Calculated properties

We ran r2SCAN on Cd2InN (R-3m) (on the lattice of Mg2InN) and found that its electronic density of states near the Fermi level (within about 0.2 eV) is 0.380 states/eV per atom, its mean magnitude of the group velocity on the Fermi surface is 4.714 10⁵ m/s, its ħω_p (directional average) is 5.175 eV, its Drude plasma frequency for light polarized in the basal plane is 5.869 eV, its ρ0λ averaged over transport directions is 15.25 10⁻¹⁶ Ω m² and its ρλ figure of merit for basal-plane transport is 12.34 10⁻¹⁶ Ω m². When Ba3In2Zn (P4/mmm) (on the lattice of Ba3Mg2Zn) is calculated with HSE06, the electronic density of states near the Fermi level (within about 0.2 eV) is 0.713 states/eV per atom. When Zr3C2N (I4/mmm, No. 139) is calculated with r2SCAN, the electronic density of states near the Fermi level (within about 0.2 eV) is 0.208 states/eV per atom, the ħω_p (directional average) is 5.389 eV, the Drude plasma frequency for light polarized in the basal plane is 5.439 eV, the Drude ħω_p (c-axis component) is 5.288 eV, the ρ0λ averaged over transport directions is 14.08 10⁻¹⁶ Ω m² and the ρλ figure of merit for basal-plane transport is 13.80 10⁻¹⁶ Ω m². We ran LDA on MoNi (P21/m, No. 11) and found that its electronic density of states near the Fermi level (within about 0.2 eV) is 0.873 states/eV per atom. We ran r2SCAN on NaO3 (P21, No. 4) (at 10 GPa) (remark: doubtful: the cells may differ in a second way, such as a distortion that only some of them made, so their differences needn't come from the stated change) and found that its electronic density of states near the Fermi level (within about 0.2 eV) is 0.534 states/eV per atom. We ran r2SCAN on V (Im-3m, No. 229) and found that its electronic density of states near the Fermi level (within about 0.2 eV) is 1.690 states/eV per atom, its mean magnitude of the group velocity on the Fermi surface is 4.114 10⁵ m/s, its ħω_p (directional average) is 8.213 eV and its ρ0λ averaged over transport directions is 3.538 10⁻¹⁶ Ω m². Measurements on V (Im-3m) find a plasma energy of 4.92 eV (from infrared Drude fit, optical). We ran r2SCAN on Au3CuAg2 (C2/m, No. 12) and found that its electronic density of states near the Fermi level (within about 0.2 eV) is 0.256 states/eV per atom. When Mo2CuAl (I4/mmm, No. 139) is calculated with HSE06, the electronic density of states near the Fermi level (within about 0.2 eV) is 0.396 states/eV per atom and the mean magnitude of the group velocity on the Fermi surface is 6.810 10⁵ m/s. When Mg4RhAg (P4/mmm, No. 123) (at 4.5 GPa) is calculated with PBEsol, the electronic density of states near the Fermi level (within about 0.2 eV) is 0.280 states/eV per atom. We ran HSE12s on SrAg2Ga2 (I4/mmm, No. 139) and found that its electronic density of states near the Fermi level (within about 0.2 eV) is 0.326 states/eV per atom. When NbO (Pm-3m, No. 221) (+1% uniaxial strain along [111], other dimensions held) is calculated with MS2, the electronic density of states near the Fermi level (within about 0.2 eV) is 0.360 states/eV per atom, the total energy per atom referenced to zero strain is 1.330 meV/atom and the applied uniaxial stress (σ > 0 for tension) is 4.043 GPa. We ran r²SCAN+D3(BJ) on P2Te5 (C2/m) and found that its electronic density of states near the Fermi level (within about 0.2 eV) is 0.080 states/eV per atom. We ran HSE06 on TiRhAg (C2/c, No. 15) and found that its electronic density of states near the Fermi level (within about 0.2 eV) is 0.297 states/eV per atom, its Hill shear modulus is 37.71 GPa, its VRH Young's modulus is 105.4 GPa, its Poisson's ratio νH in the Hill approximation is 0.398, its polycrystalline longitudinal sound velocity is 4.895 km/s and its transverse elastic wave velocity in the polycrystal is 2.016 km/s. We ran LDA on IrB (P-6m2, No. 187) and found that its electronic density of states near the Fermi level (within about 0.2 eV) is 0.405 states/eV per atom and its mean magnitude of the group velocity on the Fermi surface is 4.417 10⁵ m/s. When SiPb (Ibam, No. 72) (on the lattice of SiSn) is calculated with HSE12s (remark: doubtful), the electronic density of states near the Fermi level (within about 0.2 eV) is 0.479 states/eV per atom. We ran r2SCAN on PbTe2 (I4/mcm) (+6.75% shear strain between [110] and [001]) and found that its electronic density of states near the Fermi level (within about 0.2 eV) is 0.059 states/eV per atom, its total energy per atom referenced to zero strain is 9.537 meV/atom and its τ is 1.349 GPa.